First-principles data

formula  case  functional  CQ(⁷³Ge) [MHz]  integrated spin magnetization in the atom's Voronoi volume [electrons]
tetragonal GeO2  (Si_Ge–Ga_Ge) defect complex, charge 0, spin 1/2, about Cs symmetry, nucleus: Ge with 6 O at 1.83 to 2.05 Å, 2.05 Å from the atom with the most spin  PBEsol on HSE06 geometries  -16.1  -0.004